DFT results

HSE06 predicts that a (11-20)-oriented Y2CF2 surface in No. 164 (7.3 Å film) has a valence band maximum below the vacuum level of 3.34 eV.